AgAuSn4 (P4/mmm, tetragonal); PET-OMat-S (machine-learned potential); energy of formation: -0.1 eV/atom
Rb2SrCd2O4 (C2/m, monoclinic); r²SCAN+D3(BJ) (remark: doubtful: it includes the strain energy of another functional's geometry); energy of formation: -1.7 eV/atom